{"formula": "wurtzite Al0.75Sc0.25N alloyed with Mg and Hf at 4.17% and 4.17% of the cation sites, respectively", "case": "zero stress, one Al32Sc12Hf2Mg2N48 SQS supercell, coherent switching path through the planar layered-hexagonal structure", "xc": "GGA-PBEsol", "remark": "not checked against measurements", "switching barrier E_b [meV per formula unit]": 59.4, "energy of the polarization-reversed state with respect to the starting state, for a fixed dopant arrangement [meV per formula unit]": 10.4, "spontaneous polarization P_s (half the switched charge along c) [μC/cm²]": 109.8}
{"formula": "Ba,Mo-codoped polar orthorhombic HfO2 (Pca2₁) with 3.12% Ba and 3.12% Mo on the cation sites", "case": "no applied stress, one quasirandom Hf30BaMoO64 supercell, single-domain homogeneous reversal by way of the T phase (P4_2/nmc)", "xc": "r2SCAN+rVV10", "remark": "not checked against measurements", "switching barrier E_b [meV per formula unit]": 54.2, "energy of the polarization-reversed state with respect to the starting state, for a fixed dopant arrangement [meV per formula unit]": -14.0, "spontaneous polarization P_s (half the switched charge along c) [μC/cm²]": 52.4}